| formula | symmetry | case | method | remark | result |
|---|---|---|---|---|---|
| NaBC | P6$_3$/mmc | -3% isotropic strain within the (0001) plane | r2SCAN | - | strain normal to the (0001) plane 0.113 % |
| LiHfRhPb | F$\bar{4}$3m | - | r2SCAN | - | hole mass (harmonic mean over directions) 0.483 m_e |
| RuLiZn$_2$ | Fm$\bar{3}$m | - | HSE06 | without LO-TO splitting | top optical phonon 401 cm-1 |
| TiMoGe$_2$Si$_2$ | Amm2 | -1% uniaxial deformation along [001] | CHGNet 0.3.0 (machine-learned potential) | - | energy relative to the unstrained cell 0.638 meV/atom; uniaxial stress, positive in tension -1.267 GPa |